DFT results

r2SCAN+rVV10//rev-vdW-DF2 gives the reaction Pt(CH₂CHCH₂)₂* → Pt(CH₂CHCH₂)(CH₂CHCH)* + H* on Si-terminated PtSi(011) (axes b < a < c) precovered with 15.8 Si per nm² (A = 1.58 nm²) (remark: the same calculation in rev-vdW-DF2 missed its lab check on clean surfaces' barriers; the surface itself rearranges; the layer rearranges into a higher form than its reference, and a lower one may exist; the search may have missed a lower arrangement of the layer; it binds differently on the clean surface) a transition-state destabilisation relative to the clean surface, both energies referenced to the gas (positive = less stable) of 1.64 eV. PBEsol gives Ag at the Σ5 (001) twist grain boundary in fcc Rh (1.38 solute atoms per nm²) (remark: the same calculation in r2SCAN missed its lab check) an E_seg at the most stable site (reference: most stable site in bulk Rh, negative = bound) of -0.69 eV. r2SCAN with a full core hole predicts that the mean spectrum of 8 random O atoms in amorphous Ga-Zn mixed oxide with a molar Ga-to-Zn ratio of 1:1 (defect-free, melt-quenched sample 3, broadened by 1 eV, energy scale aligned to the experimental peak of ZnO) (remark: such values missed their lab check; a learned potential made the glass) has an oxygen K-edge photoabsorption onset (defined by σ reaching 0.25 Mb) of 532.50 eV, a normalized first moment of the O K-edge XAS spectrum over 528–548 eV of 538.72 eV and an O K-edge XAS peak position (only peak) of 537.7 eV. r2SCAN with HSE06 band edges gives Pd_{Sc} in cubic O₃Sc₂ (Wyckoff site 8a, coordination number 6 with O ligands, mean distance 2.12 Å, optimal growth conditions for this dopant, elemental-referenced chemical potentials -0.08 eV (Pd) and -8.01 eV (Sc)) (remark: the defect may not keep this charge in a larger cell; not checked against measurements) an E_f(q = +3, EF = E_VBM) of -0.76 eV and an E_f(q = +2, EF = E_VBM) of -1.19 eV. HSE06 gives Ir_{W} in tungsten oxide WO₃ [P2₁/c, monoclinic] a ZPL of the conduction-band-to-defect transition (initial charge state 0) of 1.65 eV, a structural relaxation energy after a defect of charge 0 captures an electron of 0.75 eV, an average phonon energy for electron capture in charge state 0 of 89 meV, a HR factor S, lower limit (e⁻ capture, charge state 0) of 8.5, a classical CC-diagram barrier to nonradiative electron trapping by a defect of charge 0 of 0.27 eV and a free-to-bound emission peak (radiative electron capture, initial q = 0) of 0.89 eV. r2SCAN predicts that Ag_{Ca} in calcium fluoride CaF₂ [Fm-3m, cubic] (remark: this charge state isn't settled) has an Ag–F nearest-neighbour bond length for charge +1 of 2.15 Å, a displacement of Ag from the lattice site in charge state +1 of 0.00 Å, an Ag–F nearest-neighbour bond length for charge 0 of 2.19 Å, a displacement of Ag from the lattice site in charge state 0 of 0.00 Å, an Ag–F nearest-neighbour bond length for charge -3 of 2.76 Å and a displacement of Ag from the lattice site in charge state -3 of 0.99 Å. r2SCAN+rVV10 predicts that an m-HfO₂ (-111) slab in vacuum (P21/c, 6 cation layers) (with 2 H2O taken up on each face, doped with 1 Si for Hf per 44 Å² cell, dopants in the middle layers) (remark: not checked against measurements) has a mean change on doping in the bond vectors of cation layer 1, counted from the surface, mean of both faces of 0.04 Å, a mean change on doping in the bond vectors of cation layer 2, counted from the surface, mean of both faces of 0.10 Å and a mean change on doping in the bond vectors of cation layer 3, counted from the surface, mean of both faces of 0.22 Å. ωB97M-V/C-PCM//B3LYP-D4 predicts that aqueous cleavage of the Si–O bond of Si(OH)₃–OGe(OH)₃, a cluster model of the oxide of SiGe, by water assisted by NH₃ (1 M etchant, 3 more waters treated explicitly, associative channel) (remark: this method missed its lab check) has a ΔG‡(25 °C, largest rise from reactants or any earlier minimum) of 61.0 kJ mol⁻¹ and a common logarithm of the transition-state theory (TST) rate per bond per second in 1 molar etchant at 25 °C of 2.1. ωB97X-D3(BJ) predicts that the exchange reaction ZrCl₄(g) + Al(N(CH₃)₂)3(g) → Zr(N(CH₃)₂)Cl₃(g) + Al(N(CH₃)₂)2Cl(g) has a ΔrS(298 K, 1 bar) of 35.7 J/(mol K) and a zero-point vibrational energy contribution to the heat of reaction of 0.2 kJ mol⁻¹. r2SCAN predicts that interfacial Ge in the Ir(111)/Ti-TiN(111) coincidence interface (Ti-terminated TiN) (1.02 nm² of interface per solute atom, surface cell ratio 16:13, relative rotation 13.9°, residual TiN strain 0.8% / 0.8%) (remark: not checked against measurements; an idealized interface, with no sites tried inside the TiN; the conductor would break within itself first) has a free-surface segregation energy in iridium, solute on the Ir fracture surface, referenced to a bulk substitutional site (negative if bound) of -1.84 eV. r2SCAN + transition-state theory with a kT/h prefactor predicts that Si dangling bond back-bonded to two Si and one O near the HfSiO₄/Si(001) interface (0.7 Å into the Si from interface 1, the upper (001) face of Si against HfSiO4, total charge 0, reaction: Si• + HF → Si-F + H) (remark: one path at one site in one model; the released atom ends up bonded, not free; not checked against measurements) has a log10 of the ZPE-corrected forward rate constant in s⁻¹ at 125 °C of 2.3, a log10 of the ZPE-corrected forward rate constant in s⁻¹ at 400 °C of 6.9, a log10(k_reverse [s⁻¹]) at 125 °C, incl. ZPE of -10.0 and a log10(k_reverse [s⁻¹]) at 400 °C, incl. ZPE of -0.4. PBEsol ΔSCF on r2SCAN geometries gives an O atom (bonded to 1 Mg at 1.99 Å and 2 Zr at 2.00 to 2.05 Å; bonded to the added Mg; 4.2 Å into the monoclinic ZrO2(010) from the electrode's outer plane) at Mg on Zr's site (3.2 Å into the monoclinic ZrO2(010) from the electrode's outer plane) in a stack of TiN(001)/monoclinic ZrO₂(010)/TiN(001) capacitor with excess oxygen (5.5 atoms/nm²) (remark: atoms' shifts narrowly missed their lab check; one small model of the interface; includes a wider rearrangement of the stack; the oxide's binding energies are probably too high) an O 1s XPS peak position in binding energy (EF = 0, calibrated to one measured peak) of 529.96 eV.